{"compound": "Cu7Au3", "space_group": "#2", "system": "neutral Cu vacancy (site 4 of 4), Cu-rich limit, 30-atom supercell", "method": "hybrid DFT (HSE06)", "remark": "doubtful: it includes the strain energy of another functional's geometry", "formation energy [eV]": 0.7}
{"compound": "P2S7", "space_group": "#2", "system": "neutral P vacancy (site 1 of 2), P-rich limit, 36-atom supercell", "method": "DFT (LDA)", "remark": "doubtful: it includes the strain energy of another functional's geometry", "formation energy [eV]": 1.8}
{"compound": "GaIn2P2As", "space_group": "#6", "system": "neutral Ga vacancy (next to 1 As and 3 P), supercell size: 24 atoms, reference: pure elements", "method": "DFT (r2SCAN)", "remark": "doubtful", "formation energy [eV]": 4.3}
{"compound": "Sn2Si5CGe6", "space_group": "#1", "system": "neutral Cu interstitial, supercell size: 28 atoms, reference: pure elements", "method": "DFT (r2SCAN)", "formation energy [eV]": 0.2}
{"compound": "Cd3Pb4SeTe6", "space_group": "#2", "system": "neutral H interstitial, supercell size: 28 atoms, reference: pure elements", "method": "hybrid DFT (HSE06)", "remark": "doubtful: it includes the strain energy of another functional's geometry", "formation energy [eV]": 1.4}
{"compound": "Ta3Mo", "space_group": "Immm", "system": "neutral Ta vacancy (site 1 of 2), 36-atom cell, Ta-rich", "method": "hybrid DFT (HSE06)", "remark": "doubtful: it includes the strain energy of another functional's geometry", "formation energy [eV]": 5.0}
{"compound": "URb2O4", "space_group": "#139", "system": "neutral Rb vacancy, supercell size: 35 atoms, reference: pure elements", "method": "DFT (PBEsol)", "formation energy [eV]": 3.8}
{"compound": "Ti5W3Si8", "space_group": "#25", "system": "neutral Ti vacancy (site 3 of 3), supercell size: 32 atoms, reference: pure elements", "method": "hybrid DFT (HSE06)", "remark": "doubtful: it includes the strain energy of another functional's geometry", "formation energy [eV]": 2.8}
{"compound": "Ga3RuZr2", "space_group": "#194", "system": "neutral Zr vacancy, supercell size: 36 atoms, reference: pure elements", "method": "hybrid DFT (HSE06)", "remark": "doubtful: it includes the strain energy of another functional's geometry", "formation energy [eV]": 2.1}
{"compound": "BaHf4S8", "space_group": "R-3m", "system": "neutral Hf vacancy (site 1 of 2), 26-atom cell, from the pure elements", "method": "DFT (PBEsol)", "formation energy [eV]": 5.2}
{"compound": "Cr2CeCSi2", "space_group": "#123", "system": "neutral native C interstitial, supercell size: 24 atoms, reference: pure elements", "method": "PET-OMat-S (machine-learned potential)", "formation energy [eV]": 2.6}
{"compound": "Ti6HfSiC4", "space_group": "#187", "system": "neutral C vacancy (site 2 of 2), supercell size: 48 atoms, reference: pure elements", "method": "DFT (r2SCAN)", "formation energy [eV]": 2.4}
{"compound": "Al2ZrSc9", "space_group": "#123", "system": "neutral Al-on-Sc antisite defect (site 3 of 4), supercell size: 24 atoms, reference: pure elements", "method": "DFT (PBEsol)", "formation energy [eV]": -0.5}
{"compound": "AuLaBaTe3", "space_group": "#63", "system": "neutral Au vacancy, supercell size: 36 atoms, reference: pure elements", "method": "DFT (r2SCAN)", "formation energy [eV]": 0.8}
{"compound": "Sr3Si5", "space_group": "P31m", "system": "neutral He interstitial, 24-atom cell, from the pure elements", "method": "PET-OMAD-S (machine-learned potential)", "formation energy [eV]": 0.4}
{"compound": "CaLa2In9", "space_group": "P4/mmm", "system": "neutral In vacancy (site 4 of 4), 24-atom cell, from the pure elements", "method": "DFT (r2SCAN)", "formation energy [eV]": 1.1}
{"compound": "Sr2AgCu3P4", "space_group": "P-4m2", "system": "neutral Ag interstitial, 30-atom cell, from the pure elements", "method": "rev-vdW-DF2", "remark": "doubtful: it includes the strain energy of another functional's geometry", "formation energy [eV]": 2.3}
{"compound": "Mo3WS2Te6", "space_group": "#8", "system": "neutral Te vacancy (site 3 of 6), supercell size: 24 atoms, reference: pure elements", "method": "DFT (LDA)", "remark": "doubtful: it includes the strain energy of another functional's geometry", "formation energy [eV]": 3.2}
{"compound": "Bi2Mg", "space_group": "#12", "system": "neutral Bi-on-Mg antisite defect, Bi-rich limit, 36-atom supercell", "method": "r2SCAN+SOC", "remark": "doubtful: it includes the strain energy of another functional's geometry", "formation energy [eV]": 0.9}
{"compound": "InB4Sb5", "space_group": "Cm", "system": "neutral B vacancy (site 1 of 2), 30-atom cell, from the pure elements", "method": "PET-OMAD-S (machine-learned potential)", "formation energy [eV]": -0.2}
{"compound": "CuScY", "space_group": "#157", "system": "neutral Cu vacancy (3-fold site), supercell size: 27 atoms, reference: pure elements", "method": "DFT (PBEsol)", "formation energy [eV]": 1.1}
{"compound": "Ga5In3TeSe7", "space_group": "#156", "system": "neutral In vacancy (site 2 of 3), supercell size: 48 atoms, reference: pure elements", "method": "r2SCAN+D4", "formation energy [eV]": 2.4}
{"compound": "Y4AgSeS2", "space_group": "P2/m", "system": "neutral Se-on-Ag antisite, 32-atom cell, from the pure elements", "method": "DFT (LDA)", "remark": "doubtful: it includes the strain energy of another functional's geometry", "formation energy [eV]": -3.6}
{"compound": "CaB2N4H16", "space_group": "#12", "system": "neutral native N interstitial, supercell size: 69 atoms, reference: pure elements", "method": "DFT (LDA)", "remark": "doubtful: it includes the strain energy of another functional's geometry", "formation energy [eV]": 0.3}
{"compound": "InGaAl5P7", "space_group": "R3m", "system": "neutral P vacancy (site 4 of 7), 42-atom cell, from the pure elements", "method": "DFT (PBEsol)", "formation energy [eV]": 4.1}
{"compound": "SrLi2AsH", "space_group": "#63", "system": "neutral H vacancy, supercell size: 40 atoms, reference: pure elements", "method": "MS-B86bl", "remark": "doubtful: it includes the strain energy of another functional's geometry", "formation energy [eV]": 1.0}
{"compound": "AlIn2Sc4N7", "space_group": "#44", "system": "neutral In-on-Sc antisite defect (site 4 of 4), supercell size: 28 atoms, reference: pure elements", "method": "hybrid DFT (HSE06)", "remark": "doubtful: it includes the strain energy of another functional's geometry", "formation energy [eV]": 5.0}
{"compound": "LiZnCl3", "space_group": "C2/m", "system": "neutral Cl interstitial, 30-atom cell, from the pure elements", "method": "MACE-MPA-0+D3(BJ) (machine-learned potential)", "remark": "doubtful", "formation energy [eV]": 0.4}
{"compound": "ZnCu7", "space_group": "#225", "system": "neutral Zn vacancy, Cu-rich limit, 32-atom supercell", "method": "hybrid DFT (HSE06)", "remark": "doubtful: it includes the strain energy of another functional's geometry", "formation energy [eV]": 1.0}
{"compound": "In2Ir", "space_group": "#225", "system": "neutral native In interstitial, Ir-rich limit, 24-atom supercell", "method": "optB88-vdW", "remark": "doubtful: it includes the strain energy of another functional's geometry", "formation energy [eV]": 1.8}
{"compound": "PdRh2S4", "space_group": "I41/amd", "system": "neutral Rh vacancy, 28-atom cell, from the pure elements", "method": "r2SCAN+rVV10", "formation energy [eV]": 3.1}
{"compound": "Rb2ZnPo2", "space_group": "Ibam", "system": "neutral Rb vacancy, 30-atom cell, from the pure elements", "method": "PET-MAD-S 1.6 (machine-learned potential)", "formation energy [eV]": 2.5}